HSE06 run on orthorhombic Tm2Te3 (#70) (remark: 4f levels left out) finished: calculated energy band gap = 1.09 eV
HSE06 run on trigonal Mn8H5 (#164) finished: calculated energy band gap = 0.00 eV
G0W0 with spin-orbit coupling run on monoclinic BeSiAsP (#9) finished: calculated energy band gap = 1.93 eV
HSE06 run on monoclinic Sm2(CN2)3 (#12) (remark: 4f levels left out) finished: calculated energy band gap = 3.60 eV
r2SCANh run on monoclinic Li2Nb4O11 (#15) finished: calculated energy band gap = 3.96 eV
G0W0 with spin-orbit coupling run on orthorhombic BaMg2Se3 (#63) finished: calculated energy band gap = 3.52 eV
DD-r2SCANH with spin-orbit coupling run on tetragonal In2TeS2 (#109) finished: calculated energy band gap = 2.91 eV
HSE06 run on MgCd2S3 (Imm2) finished: calculated energy band gap = 2.82 eV
HSE06 run on orthorhombic CuRuO4 (#65) finished: calculated energy band gap = 1.32 eV
r2SCAN run on Ti4NbGe3 (P-31m) finished: calculated energy band gap = 0.00 eV
PBEsol run on trigonal Zr8Sn4CN3 (#164) finished: calculated energy band gap = 0.00 eV
HSE06 run on monoclinic LaCF (#12) finished: calculated energy band gap = 0.00 eV
r2SCAN+rVV10 run on cubic Li2PdGe (#216) finished: calculated energy band gap = 0.00 eV
HSE06 run on CaGa2Se4 (I-4) finished: calculated energy band gap = 3.24 eV
HSE06 run on orthorhombic Ca2Si finished: calculated energy band gap = 0.55 eV [observed: band gap = 0.9 eV (298 K, from conductivity slope or optical absorption edge, not stated which)]
HSE06 run on orthorhombic HfSnTe3 (#62) finished: calculated energy band gap = 0.74 eV
r2SCAN run on orthorhombic Fe5Ir7 (#65) finished: calculated energy band gap = 0.00 eV
HSEsol run on tetragonal NaZn2InTe4 (#82) finished: calculated energy band gap = 1.51 eV
HSE06+D3 run on trigonal Sr2SCl2 (#164) finished: calculated energy band gap = 4.86 eV
r2SCAN run on cubic Ti2WTc (#225) finished: calculated energy band gap = 0.00 eV
r2SCANh run on SrIn2S4 (Fddd) finished: calculated energy band gap = 3.29 eV
r2SCAN+U run on trigonal CaFeTeO6 (#149) finished: calculated energy band gap = 0.49 eV
r2SCANh run on tetragonal Mg2ZrO4 (#91) finished: calculated energy band gap = 6.13 eV
r2SCAN+U run on 2H-BaNiO3 (P63/mmc) finished: calculated energy band gap = 1.95 eV
HSE06 run on NdZn3P3 (P63/mmc) (remark: 4f levels left out) finished: calculated energy band gap = 0.61 eV
HSE06+D3 run on BiIn3S4 (Cc) finished: calculated energy band gap = 1.29 eV
HSE06 run on tetragonal LaCuOS (#129) finished: calculated energy band gap = 2.99 eV [observed: band gap = 3.1 eV (ZrCuSiAs type)]
HSE06 run on orthorhombic MgAl2SiN4 (#31) finished: calculated energy band gap = 5.69 eV
PBEsol run on trigonal HfTaN (#156) finished: calculated energy band gap = 0.00 eV
PBE0 run on ZrGeO4 (I41/a) finished: calculated energy band gap = 6.59 eV
DD-r2SCANH with spin-orbit coupling run on monoclinic Zn3Se2S (#9) finished: calculated energy band gap = 3.09 eV
r2SCAN run on K2Nb5O9 (P4/mmm) finished: calculated energy band gap = 0.00 eV